{"formula": "LaPt2GeSi", "sg": "P4/nmm", "xc": "WC", "density of states within about 0.4 eV of the Fermi energy [states/eV per atom]": 0.516}
{"formula": "TaWS2Se2", "sg": "P3m1", "case": "V_Ta×, supercell size: 24 atoms", "xc": "PBE+D3(BJ)", "density of states within about 0.4 eV of the Fermi energy [states/eV per atom]": 0.251}
{"formula": "Ti5Si3C", "sg": "P63/mcm", "case": "C_Si×, supercell size: 36 atoms", "xc": "PBEsol", "density of states within about 0.4 eV of the Fermi energy [states/eV per atom]": 0.550}
{"formula": "Ta2WMoC4", "sg": "C2", "case": "P_C (next to 2 Mo, 3 Ta and 1 W), 1 out of 12", "xc": "PBEsol", "density of states within about 0.4 eV of the Fermi energy [states/eV per atom]": 0.484}
{"formula": "MnFe2Co", "sg": "P2/m", "xc": "revPBE", "density of states within about 0.4 eV of the Fermi energy [states/eV per atom]": 1.154, "near-EF spin polarization [%]": 23.91, "maximum local spin moment [μ_B]": 2.324}
{"formula": "TaMoS2Se2", "sg": "P3m1", "xc": "r²SCAN+rVV10", "remark": "doubtful", "density of states within about 0.4 eV of the Fermi energy [states/eV per atom]": 0.338}
{"formula": "WReO6", "sg": "P4/mmm", "case": "Nb_Re, 1 out of 4", "xc": "PBEsol", "remark": "doubtful", "density of states within about 0.4 eV of the Fermi energy [states/eV per atom]": 0.128}
{"formula": "HfZrSe2Te2", "sg": "P-3m1", "case": "In_Hf, 1 out of 4", "xc": "r²SCAN+D3(BJ)", "density of states within about 0.4 eV of the Fermi energy [states/eV per atom]": 0.206}